Calculated properties

compound, space group, theory, volume [A^3/atom]
AlAs2In3P2, "Pmm2, No. 25", SOGGA, 25.1